Relaxed structures from a DFT study of the reaction NH3 → NH2* + H* (dissociative adsorption) on bare Co(0001)

They can include metastable forms and reference structures, such as a clean host or a free molecule. Learned potentials proposed many of the starting structures, and made any amorphous part.

A slab (Co64H3N, net moment 114.6 μB), relaxed in r2SCAN+rVV10 with the first 32 atoms held:
68
Lattice="9.8533 0 0 -4.9267 8.5332 0 0 0 22.5" pbc="T T F"
Co 0 1.422 6
Co 2.463 1.422 6
Co 4.927 1.422 6
Co 7.39 1.422 6
Co -1.232 3.555 6
Co 1.232 3.555 6
Co 3.695 3.555 6
Co 6.158 3.555 6
Co -2.463 5.689 6
Co 0 5.689 6
Co 2.463 5.689 6
Co 4.927 5.689 6
Co -3.695 7.822 6
Co -1.232 7.822 6
Co 1.232 7.822 6
Co 3.695 7.822 6
Co 1.232 0.711 8.001
Co 3.695 0.711 8.001
Co 6.158 0.711 8.001
Co 8.622 0.711 8.001
Co 0 2.844 8.001
Co 2.463 2.844 8.001
Co 4.927 2.844 8.001
Co 7.39 2.844 8.001
Co -1.232 4.978 8.001
Co 1.232 4.978 8.001
Co 3.695 4.978 8.001
Co 6.158 4.978 8.001
Co -2.463 7.111 8.001
Co 0 7.111 8.001
Co 2.463 7.111 8.001
Co 4.927 7.111 8.001
Co 0.016 1.413 10.089
Co 2.439 1.413 10.09
Co 4.922 1.428 10.054
Co 7.386 1.428 10.054
Co -1.239 3.557 10.053
Co 1.228 3.564 10.052
Co 3.693 3.557 10.054
Co 6.154 3.559 10.07
Co -2.47 5.69 10.054
Co -0.004 5.692 10.065
Co 2.459 5.692 10.065
Co 4.925 5.69 10.055
Co -3.7 7.848 10.09
Co -1.231 7.822 10.052
Co 1.227 7.825 10.065
Co 3.686 7.822 10.052
Co 3.708 0.714 11.966
Co 6.155 0.713 11.988
Co 8.602 0.714 11.966
Co 4.922 2.845 11.992
Co 7.389 2.845 11.991
Co -0.012 2.861 11.966
Co 2.469 2.861 11.967
Co -1.234 4.98 11.987
Co 1.228 4.979 11.991
Co 3.692 4.98 11.988
Co 6.155 4.982 11.992
Co -2.458 7.099 11.966
Co -0.004 7.113 11.99
Co 2.461 7.113 11.991
Co 4.915 7.098 11.967
Co 1.229 0.714 12.18
N 1.232 0.713 14.273
H 0.404 0.249 14.637
H 2.047 0.227 14.634
H 1.244 1.661 14.636

A slab (Co64H3N, net moment 114.6 μB), relaxed in r2SCAN+rVV10 with the first 32 atoms held:
68
Lattice="9.8533 0 0 -4.9267 8.5332 0 0 0 22.5" pbc="T T F"
Co 0 1.422 6
Co 2.463 1.422 6
Co 4.927 1.422 6
Co 7.39 1.422 6
Co -1.232 3.556 6
Co 1.232 3.556 6
Co 3.695 3.556 6
Co 6.158 3.556 6
Co -2.463 5.689 6
Co 0 5.689 6
Co 2.463 5.689 6
Co 4.927 5.689 6
Co -3.695 7.822 6
Co -1.232 7.822 6
Co 1.232 7.822 6
Co 3.695 7.822 6
Co 1.232 0.711 8.001
Co 3.695 0.711 8.001
Co 6.158 0.711 8.001
Co 8.622 0.711 8.001
Co 0 2.844 8.001
Co 2.463 2.844 8.001
Co 4.927 2.844 8.001
Co 7.39 2.844 8.001
Co -1.232 4.978 8.001
Co 1.232 4.978 8.001
Co 3.695 4.978 8.001
Co 6.158 4.978 8.001
Co -2.463 7.111 8.001
Co 0 7.111 8.001
Co 2.463 7.111 8.001
Co 4.927 7.111 8.001
Co -0.004 1.43 10.052
Co 2.462 1.423 10.054
Co 4.922 1.425 10.071
Co 7.383 1.423 10.053
Co -1.236 3.558 10.065
Co 1.227 3.558 10.065
Co 3.693 3.556 10.054
Co 6.151 3.557 10.054
Co -2.463 5.689 10.051
Co -0.004 5.691 10.065
Co 2.454 5.688 10.052
Co 4.922 5.715 10.09
Co -3.72 7.813 10.09
Co -1.236 7.828 10.053
Co 1.227 7.828 10.053
Co 3.711 7.813 10.089
Co 1.237 0.728 11.967
Co 3.69 0.712 11.992
Co 6.157 0.712 11.992
Co 8.61 0.727 11.966
Co -0.003 2.846 11.991
Co 2.459 2.846 11.988
Co 4.923 2.849 11.993
Co 7.387 2.846 11.987
Co -1.235 4.98 11.991
Co 1.229 4.98 11.992
Co 3.684 4.965 11.967
Co 6.163 4.965 11.966
Co -2.45 7.113 11.966
Co -0.003 7.112 11.987
Co 2.444 7.113 11.966
Co 4.923 7.113 12.181
N 4.929 7.113 14.274
H 4.108 6.639 14.638
H 5.751 6.638 14.634
H 4.931 8.062 14.636

A slab (Co64H3N, net moment 114.9 μB), relaxed in r2SCAN+rVV10 with the first 32 atoms held:
68
Lattice="9.8533 0 0 -4.9267 8.5332 0 0 0 22.5" pbc="T T F"
Co 0 1.422 6
Co 2.463 1.422 6
Co 4.927 1.422 6
Co 7.39 1.422 6
Co -1.232 3.555 6
Co 1.232 3.555 6
Co 3.695 3.555 6
Co 6.158 3.555 6
Co -2.463 5.689 6
Co 0 5.689 6
Co 2.463 5.689 6
Co 4.927 5.689 6
Co -3.695 7.822 6
Co -1.232 7.822 6
Co 1.232 7.822 6
Co 3.695 7.822 6
Co 1.232 0.711 8.001
Co 3.695 0.711 8.001
Co 6.158 0.711 8.001
Co 8.622 0.711 8.001
Co 0 2.844 8.001
Co 2.463 2.844 8.001
Co 4.927 2.844 8.001
Co 7.39 2.844 8.001
Co -1.232 4.978 8.001
Co 1.232 4.978 8.001
Co 3.695 4.978 8.001
Co 6.158 4.978 8.001
Co -2.463 7.111 8.001
Co 0 7.111 8.001
Co 2.463 7.111 8.001
Co 4.927 7.111 8.001
Co -0.004 1.423 10.056
Co 2.462 1.42 10.056
Co 4.922 1.42 10.057
Co 7.386 1.424 10.057
Co -1.236 3.56 10.051
Co 1.225 3.558 10.054
Co 3.693 3.563 10.057
Co 6.157 3.565 10.062
Co -2.468 5.709 10.079
Co -0.003 5.705 10.064
Co 2.464 5.691 10.056
Co 4.923 5.692 10.066
Co -3.686 7.823 10.084
Co -1.234 7.807 10.107
Co 1.217 7.821 10.073
Co 3.697 7.826 10.059
Co 1.204 0.741 11.98
Co 3.679 0.743 11.991
Co 6.177 0.726 11.977
Co 8.619 0.703 11.981
Co 2.463 2.85 11.975
Co 4.926 2.847 11.974
Co -0.001 2.852 11.981
Co 7.377 2.855 11.982
Co -1.223 4.944 11.953
Co 1.234 4.981 11.971
Co 3.685 4.975 11.987
Co 6.16 4.979 12.012
Co 2.465 7.116 11.971
Co 4.924 7.115 12.011
Co -2.487 7.132 12.141
Co 0.03 7.098 12.098
H 6.086 6.355 13.043
N -1.133 7.557 13.595
H -1.019 8.42 14.129
H -1.265 6.827 14.288

A slab (Co64H3N, net moment 115.1 μB), relaxed in r2SCAN+rVV10 with the first 32 atoms held:
68
Lattice="9.8533 0 0 -4.9267 8.5332 0 0 0 22.5" pbc="T T F"
Co 0 1.422 6
Co 2.463 1.422 6
Co 4.927 1.422 6
Co 7.39 1.422 6
Co -1.232 3.555 6
Co 1.232 3.555 6
Co 3.695 3.555 6
Co 6.158 3.555 6
Co -2.463 5.689 6
Co 0 5.689 6
Co 2.463 5.689 6
Co 4.927 5.689 6
Co -3.695 7.822 6
Co -1.232 7.822 6
Co 1.232 7.822 6
Co 3.695 7.822 6
Co 1.232 0.711 8.001
Co 3.695 0.711 8.001
Co 6.158 0.711 8.001
Co 8.622 0.711 8.001
Co 0 2.844 8.001
Co 2.463 2.844 8.001
Co 4.927 2.844 8.001
Co 7.39 2.844 8.001
Co -1.232 4.978 8.001
Co 1.232 4.978 8.001
Co 3.695 4.978 8.001
Co 6.158 4.978 8.001
Co -2.463 7.111 8.001
Co 0 7.111 8.001
Co 2.463 7.111 8.001
Co 4.927 7.111 8.001
Co 1.226 7.823 10.05
Co -0.005 1.421 10.054
Co 2.453 1.422 10.063
Co 4.92 1.419 10.054
Co 7.39 1.423 10.062
Co -1.241 3.57 10.071
Co 1.229 3.556 10.053
Co 3.689 3.555 10.057
Co 6.157 3.56 10.052
Co -2.454 5.703 10.123
Co -0.017 5.678 10.062
Co 2.457 5.692 10.05
Co 4.923 5.699 10.06
Co -3.687 7.812 10.085
Co -1.256 7.816 10.076
Co 3.694 7.824 10.065
Co 0.025 7.129 11.94
Co 1.226 0.717 12.012
Co 3.701 0.717 11.975
Co 6.149 0.71 11.985
Co 8.614 0.721 11.986
Co -0.005 2.844 11.966
Co 2.456 2.836 11.979
Co 4.918 2.843 11.979
Co 7.389 2.831 11.981
Co 6.111 4.943 11.977
Co 1.234 4.975 11.967
Co 3.69 4.978 11.973
Co 2.464 7.103 11.979
Co 4.902 7.115 12.019
Co -1.213 4.965 12.109
Co -2.455 7.131 12.192
H -3.812 7.898 13.068
N -1.919 5.887 13.666
H -2.64 5.49 14.263
H -1.2 6.254 14.283

A slab (Co64H3N, net moment 114.8 μB), relaxed in r2SCAN+rVV10 with the first 32 atoms held:
68
Lattice="9.8533 0 0 -4.9267 8.5332 0 0 0 22.5" pbc="T T F"
Co 0 1.422 6
Co 2.463 1.422 6
Co 4.927 1.422 6
Co 7.39 1.422 6
Co -1.232 3.556 6
Co 1.232 3.556 6
Co 3.695 3.556 6
Co 6.158 3.556 6
Co -2.463 5.689 6
Co 0 5.689 6
Co 2.463 5.689 6
Co 4.927 5.689 6
Co -3.695 7.822 6
Co -1.232 7.822 6
Co 1.232 7.822 6
Co 3.695 7.822 6
Co 1.232 0.711 8.001
Co 3.695 0.711 8.001
Co 6.158 0.711 8.001
Co 8.622 0.711 8.001
Co 0 2.844 8.001
Co 2.463 2.844 8.001
Co 4.927 2.844 8.001
Co 7.39 2.844 8.001
Co -1.232 4.978 8.001
Co 1.232 4.978 8.001
Co 3.695 4.978 8.001
Co 6.158 4.978 8.001
Co -2.463 7.111 8.001
Co 0 7.111 8.001
Co 2.463 7.111 8.001
Co 4.927 7.111 8.001
Co 3.693 7.825 10.05
Co 0.001 1.42 10.062
Co 2.461 1.424 10.066
Co 4.921 1.419 10.059
Co 7.385 1.425 10.056
Co -1.239 3.562 10.058
Co 1.231 3.554 10.056
Co 3.689 3.554 10.055
Co 6.156 3.569 10.073
Co -2.483 5.698 10.107
Co -0.009 5.692 10.058
Co 2.461 5.693 10.054
Co 4.935 5.683 10.062
Co -3.684 7.817 10.076
Co -1.243 7.814 10.085
Co 1.227 7.825 10.056
Co 1.228 0.709 12.01
Co 3.694 0.714 12.014
Co 6.148 0.718 11.981
Co 8.631 0.718 11.979
Co -0.003 2.845 11.972
Co 4.923 2.839 11.971
Co 7.388 2.82 11.975
Co 2.46 2.856 11.986
Co -1.202 4.98 11.995
Co 1.23 4.976 11.973
Co 3.693 4.975 11.97
Co 0.036 7.122 11.98
Co 2.466 7.108 11.98
Co 4.889 7.119 11.951
Co 6.126 4.958 12.098
Co -2.438 7.121 12.135
H 2.457 0.085 13.043
N -2.724 5.716 13.588
H -2.042 5.171 14.118
H -3.26 6.226 14.284
